Computed values

DFT (LDA) predicts that HfNbCoGe2 (space group C2/m) has a density of states within about 0.2 eV of the Fermi energy of 0.546 states/eV per atom.
WC predicts that Ga2AlPSe3 (space group Cm) has a calculated band gap of 0.44 eV.
hybrid DFT (HSE06) predicts that ordered Sr0.5Ca0.5Pt3In2 (space group P6/mmm) has a calculated band gap of 0.00 eV.
rev-vdW-DF2 predicts that SbN9 (space group R-3) (1 GPa) has a lowest photon energy hν with α ≥ 10 μm⁻¹ of 3.268 eV, a reflectance R at λ = 589 nm of 19.99 %, a real refractive index (589 nm) of 2.618, a k at 589 nm of 0.000, a real refractive index (193 nm) of 1.019 and a k at 193 nm of 2.045.
hybrid DFT (HSE06) predicts that NbW (space group Cmmm) (remark: doubtful: it includes the strain energy of another functional's geometry) has an energy relative to the ordered Fd-3m structure of 15.79 meV per atom.
DFT (r2SCAN) predicts that Mg3Cd2HgTe6 (space group Cm) (+1.5% strain applied along the [100] axis) has a mean atomic volume of 34.7 Å³/atom.
MACE-MPA-0 (machine-learned potential) gives ordered TlAlSe1.5S0.5 (space group Pm) (remark: without LO-TO splitting) a top zone-centre optical mode of 446 cm^-1.
DFT (LDA) predicts that HfPd2NiGe2 (space group P-4m2) (same cell size and shape as TiPd2NiGe2) has a calculated band gap of 0.00 eV.